First-principles data

- CoPt2Al [P4/mmm, tetragonal], neutral Co vacancy, 32-atom cell: PBEsol average outward displacement of the defect's nearest neighbors -0.019 angstrom, maximum host-atom displacement 0.025 angstrom
- SrLaTeSe [R3m, rhombohedral], neutral Te vacancy, 28-atom cell: r2SCAN average outward displacement of the defect's nearest neighbors -0.070 angstrom, maximum host-atom displacement 0.091 angstrom
- HfPt4Se9Te [P3m1, trigonal], neutral Se vacancy (site 1 of 9), 45-atom cell: r2SCAN+D3(BJ) average outward displacement of the defect's nearest neighbors -0.004 angstrom, maximum host-atom displacement 0.131 angstrom
- BaBe2ZnB2O6F2 [P-3], neutral B-on-Be antisite, 42-atom cell: r2SCAN average outward displacement of the defect's nearest neighbors -0.145 angstrom, maximum host-atom displacement 0.174 angstrom
- Al6BP7 [R3m, rhombohedral], neutral Al vacancy (site 6 of 6), 56-atom cell: r2SCAN average outward displacement of the defect's nearest neighbors 0.003 angstrom, maximum host-atom displacement 0.143 angstrom
- ordered Sn0.5Si0.125Ge0.375 [Pm, monoclinic], neutral Ge vacancy (next to 1 Si and 3 Sn), 32-atom cell: r2SCAN (remark: doubtful: a label or description may not fit the structure that was computed) average outward displacement of the defect's nearest neighbors -0.500 angstrom, maximum host-atom displacement 2.289 angstrom
- K2NaCoN6O12 [Fm-3, cubic], neutral K vacancy, 44-atom cell: r2SCAN average outward displacement of the defect's nearest neighbors 0.082 angstrom, maximum host-atom displacement 0.146 angstrom
- Fe7Ir [I4/mmm, tetragonal], neutral Ir vacancy, 32-atom cell: r2SCAN average outward displacement of the defect's nearest neighbors -0.137 angstrom, maximum host-atom displacement 0.137 angstrom
- Sn2Ge4SeTe5 [Pm], neutral Te-on-Ge antisite (next to 1 Se and 5 Te), 48-atom cell: r2SCAN average outward displacement of the defect's nearest neighbors 0.154 angstrom, maximum host-atom displacement 0.417 angstrom
- Sc4Pd2Al [R-3m, rhombohedral], neutral Pd vacancy, 28-atom cell: r2SCAN average outward displacement of the defect's nearest neighbors -0.053 angstrom, maximum host-atom displacement 0.455 angstrom
- PbFe2P4O14 [P-1, triclinic], neutral O vacancy (site 5 of 7), 42-atom cell: HSE06 (remark: not the ground state) average outward displacement of the defect's nearest neighbors -0.200 angstrom, maximum host-atom displacement 0.254 angstrom
- Ba3FeO4 [R-3c, rhombohedral], neutral O vacancy (next to 1 Fe), 32-atom cell: HSE06 average outward displacement of the defect's nearest neighbors 0.304 angstrom, maximum host-atom displacement 0.304 angstrom
- CuGe2P3 [Cc, monoclinic], neutral P vacancy (site 3 of 3), 36-atom cell: r2SCAN average outward displacement of the defect's nearest neighbors -0.132 angstrom, maximum host-atom displacement 0.304 angstrom
- Zr5Cu3 [P4/mmm, tetragonal], neutral Cu vacancy (12-fold site), 32-atom cell: r2SCAN (remark: doubtful: the cells may differ in a second way, such as a distortion that only some of them made, so their differences needn't come from the stated change) average outward displacement of the defect's nearest neighbors -0.040 angstrom, maximum host-atom displacement 0.276 angstrom
- ordered Hf2In0.5Ga0.5 [P4/mcc, tetragonal], neutral In vacancy, 24-atom cell: r2SCAN average outward displacement of the defect's nearest neighbors -0.031 angstrom, maximum host-atom displacement 0.213 angstrom
- Ca2RhAgN [P4/mmm, tetragonal], neutral Ag-on-Rh antisite defect, 30-atom cell: r2SCAN average outward displacement of the defect's nearest neighbors 0.091 angstrom, maximum host-atom displacement 0.095 angstrom
- HfSn3O8 [Immm, orthorhombic], neutral O vacancy (site 2 of 3), 24-atom cell: PBEsol average outward displacement of the defect's nearest neighbors -0.042 angstrom, maximum host-atom displacement 0.461 angstrom
- CoP2O7 [C2, monoclinic], neutral O vacancy (site 1 of 4), 30-atom cell: r2SCAN average outward displacement of the defect's nearest neighbors 1.005 angstrom, maximum host-atom displacement 1.056 angstrom
- InTe [Fm-3m, cubic], neutral Te vacancy, 32-atom cell: r2SCAN average outward displacement of the defect's nearest neighbors -0.319 angstrom, maximum host-atom displacement 0.955 angstrom
- FePd7 [Fm-3m, cubic], neutral Fe vacancy, 32-atom cell: r2SCAN average outward displacement of the defect's nearest neighbors 0.021 angstrom, maximum host-atom displacement 0.021 angstrom
- Ca3ZnO4 [Cmmm, orthorhombic], neutral O vacancy (next to 5 Ca and 1 Zn), 32-atom cell: r2SCAN average outward displacement of the defect's nearest neighbors -0.019 angstrom, maximum host-atom displacement 0.510 angstrom
- Ta4NbV3C8 [Pmm2, orthorhombic], neutral Ta vacancy (site 1 of 3), 32-atom cell: r2SCAN average outward displacement of the defect's nearest neighbors 0.011 angstrom, maximum host-atom displacement 0.156 angstrom
- MnNi5P [P4/mmm], neutral P vacancy, 28-atom cell: r2SCAN average outward displacement of the defect's nearest neighbors -0.061 angstrom, maximum host-atom displacement 0.061 angstrom
- In3Ga3Se8 [R-3m], neutral Ga vacancy (6-fold site), 28-atom cell: r2SCAN average outward displacement of the defect's nearest neighbors -0.003 angstrom, maximum host-atom displacement 0.366 angstrom
- BaNi4Ga6 [P-6m2, hexagonal], neutral Ba-on-Ga antisite defect (11-fold site), 33-atom cell: r2SCAN average outward displacement of the defect's nearest neighbors 0.201 angstrom, maximum host-atom displacement 0.274 angstrom
- NbWS3Te [Pm, monoclinic], neutral Nb vacancy, 36-atom cell: r2SCAN+D3(BJ) average outward displacement of the defect's nearest neighbors -0.010 angstrom, maximum host-atom displacement 0.273 angstrom
- LaZnF5 [C2/c], neutral La vacancy, 28-atom cell: r2SCAN average outward displacement of the defect's nearest neighbors 0.257 angstrom, maximum host-atom displacement 0.374 angstrom
- CaBi2O6 [P42/mnm, tetragonal], neutral O vacancy (site 1 of 2), 36-atom cell: r2SCAN average outward displacement of the defect's nearest neighbors 0.177 angstrom, maximum host-atom displacement 0.374 angstrom
- ordered Ga0.2Al0.8P0.2Sb0.8 [Cm, monoclinic], neutral Al-on-Sb antisite defect (next to 3 Al and 1 Ga), 30-atom cell: PBEsol average outward displacement of the defect's nearest neighbors -0.083 angstrom, maximum host-atom displacement 0.162 angstrom
- Ca2AgCu4As3 [P-4m2, tetragonal], neutral As vacancy (4-fold site), 30-atom cell: r2SCAN average outward displacement of the defect's nearest neighbors 0.178 angstrom, maximum host-atom displacement 0.225 angstrom
- Rh5PtNi2 [I4/mmm, tetragonal], neutral Ni vacancy, 32-atom cell: r2SCAN average outward displacement of the defect's nearest neighbors -0.018 angstrom, maximum host-atom displacement 0.021 angstrom
- Nb5GaSn2 [C2/c, monoclinic], neutral Sn vacancy, 32-atom cell: PBEsol average outward displacement of the defect's nearest neighbors -0.123 angstrom, maximum host-atom displacement 0.277 angstrom